Crystal & Symmetry & Case & Functional & Remark & Result \\
\hline
Cs$_2$S$_2$O$_8$ & P2$_1$/c & p-type transport & HSE06 + SOC & The holes are so heavy that they may hop rather than move in bands, which the calculation assumes & Seebeck coefficient α for a doping density of 1e+18/cm³ at room temperature 829 μV K⁻¹; Seebeck coefficient α for a doping density of 1e+19/cm³ at room temperature 631 μV K⁻¹; Seebeck coefficient α for a doping density of 1e+20/cm³ at room temperature 432 μV K⁻¹; Seebeck coefficient α for a doping density of 1e+21/cm³ at room temperature 230 μV K⁻¹ \\
HfTi$_2$N$_4$ & Cmcm & electron carriers & r2SCAN + SOC & The undoped crystal's own electrons and holes change the coefficient by 10 μV/K or more up to 10²⁰ per cm³ at 300 K, up to 10²⁰ at 600 K and up to 10²¹ at 900 K, and the second set's often at heavier doping and lower temperature too. Those values, of which some even have their sign reversed, hang on the overlap, and on giving electrons and holes the same relaxation time. r2SCAN can close a real gap. HSE06 gives these bands no gap & Seebeck coefficient α for a doping density of 1e+18/cm³ at 900 K 3 μV K⁻¹ \\
V$_2$CrNi & P4/mmm & - & r2SCAN + SOC & - & anisotropy energy E$_{ani}$ -0.0079 meV per magnetic atom \\
CsRbAu$_2$O$_2$ & Amm2 & - & r2SCAN+rVV10 shifted to the HSE06 gap & - & direct absorption onset at α = 10 μm⁻¹ 3.45 eV \\
Sc2Ir6P & Fm-3m & - & r2SCAN & - & electric field gradient V$_{zz}$ at Ir -3.89 ×10²¹ V/m²; asymmetry parameter η of the Ir EFG tensor 0.00; absolute value of the nuclear quadrupole coupling constant of iridium 76.8 MHz; highest-frequency Ir NQR line 38.4 MHz \\
AgSc(SeO$_4$)$_2$ & C2/m & temp. 300 K & r2SCAN & - & intragrain lattice thermal conductivity along b for a grain size of 100 nm 1.8 W/(m·K); κ$_L$ ∥ c (within one 100 nm grain) 0.84 W/(m·K) \\
BaAg$_2$SnSe$_4$ & I222 & - & r2SCAN+rVV10 & - & root mean square displacement (RMSD) of Ag along the crystallographic a axis at 298 K 0.153 angstrom; rms displacement of Ag along the b axis at 298 K 0.187 angstrom; u$_{rms}$,∥c(Ag, 298 K) 0.195 angstrom; root mean square displacement (RMSD) of Ba along the crystallographic a axis at 298 K 0.136 angstrom; rms displacement of Ba along the b axis at 298 K 0.125 angstrom; u$_{rms}$,∥c(Ba, 298 K) 0.112 angstrom \\
La5PtZn2 & Pbam & - & r2SCAN & - & electric field gradient V$_{zz}$ at Pt 36.1 ×10²¹ V/m²; asymmetry parameter η of the Pt EFG tensor 0.19 \\
Ni$_3$Pd$_3$Se$_8$ & R$\bar{3}$m & - & r2SCAN & - & asymptotic Curie temperature 117 K \\
LiInMo$_3$O$_8$ & P3m1 & oxygen vacancy, 3d site at (0.16, 0.84, 0.78) & DD-RSH-CAM & - & E(1−/2−) - E$_{VBM}$ 2.46 eV; E$_{CBM}$ - E(1−/2−) 0.68 eV \\
FeCoGaGe & F$\bar{4}$3m & - & r2SCAN + SOC & - & magnetocrystalline anisotropy energy per unit volume 1.37 MJ/m³; anisotropy energy E$_{ani}$ 0.41 meV per magnetic atom \\
CdSiSb2 & I-42d & P on Si's site & HSE06 & - & E(1+/0) - E$_{VBM}$ 0.75 eV; donor ionization energy (1+/0) 0.19 eV; acceptor ionization energy (0/1−) 0.80 eV; E$_{CBM}$ - E(0/1−) 0.14 eV \\
Sb$_2$Se$_3$ & C2/m & substitutional fluorine on the selenium site, Wyckoff site 4i, x = 0.12, y = 0, z = 0.96 & DD-RSH-CAM & - & E(1+/1−) - E$_{VBM}$ 0.61 eV; E$_{CBM}$ - E(1+/1−) 0.12 eV \\
TiNiB3 & Cmcm & - & r2SCAN + SOC & - & magnetocrystalline anisotropy energy per unit volume 0.20 MJ/m³; anisotropy energy E$_{ani}$ 0.053 meV per magnetic atom \\
BiAlIrO$_6$ & P$\bar{3}$1c & - & r2SCAN & - & electric field gradient V$_{zz}$ at Ir 6.42 ×10²¹ V/m²; asymmetry parameter η of the Ir EFG tensor 0.23; absolute value of the nuclear quadrupole coupling constant of iridium 127 MHz; highest-frequency Ir NQR line 63.9 MHz \\
VTe & P4/nmm & - & r2SCAN+rVV10 shifted to the HSE06 gap & - & RI (long-wavelength limit) 3.63; ε$_∞$ 13.3; index of refraction at 589 nm 5.16; Δn (long-wavelength limit) 1.031; birefringence at a wavelength of 589 nm 3.318; direct absorption onset at α = 1 μm⁻¹ 0.96 eV \\
non-crystalline BiTaTeO$_x$ (Bi:Ta:Te = 22:17:61) & - & - & r2SCAN & a learned potential made the glass & static dielectric constant 26.432 \\
ordered Mg$_{0.75}$Zn$_{0.25}$O & P4/mmm & substitutional gadolinium on the zinc site, in the growth environment that most promotes this defect & r2SCAN with HSE06 band edges & - & formation energy ΔE$_f$ with the Fermi level at the center of the bandgap 1.57 eV \\
Sc$_2$IrAl & P4/mmm & - & r2SCAN & - & absolute value of the nuclear quadrupole coupling constant of iridium 184 MHz; highest-frequency Ir NQR line 91.8 MHz \\
perovskite BaSnO$_3$ & - & substitutional lanthanum on the barium site, in the growth environment that most promotes this defect & r2SCAN with HSE06 band edges & further charges may be stable; Its formation energy is below zero at every Fermi level, so either the crystal takes up this defect in bulk, or a competing phase that would limit it isn't listed & defect formation energy at the valence band maximum (q = +1) -2.63 eV; defect formation energy at the valence band maximum (q = 0) -0.12 eV \\
Mn$_2$NiPt$_8$ & C2/m & - & r2SCAN + SOC & - & magnetocrystalline anisotropy energy per unit volume 2.29 MJ/m³; anisotropy energy E$_{ani}$ 0.77 meV per magnetic atom \\
BaCoPdSb$_2$ & P4/nmm & - & r2SCAN + SOC & - & magnetocrystalline anisotropy energy per unit volume 0.31 MJ/m³; anisotropy energy E$_{ani}$ 0.23 meV per magnetic atom \\
La8CoRh2Au & P2/m & - & r2SCAN & - & electric field gradient V$_{zz}$ at Au -24.2 ×10²¹ V/m²; asymmetry parameter η of the Au EFG tensor 0.91; absolute value of the nuclear quadrupole coupling constant of gold 320 MHz; highest-frequency Au NQR line 181 MHz \\
YbTaF$_7$ & P2$_1$/m & - & r2SCAN shifted to the HSE06 gap & - & direct contribution to the absorption coefficient at 589 nm 0.00 per μm; photovoltaic efficiency limit of a 0.5 μm film from direct optical transitions 13.3 % \\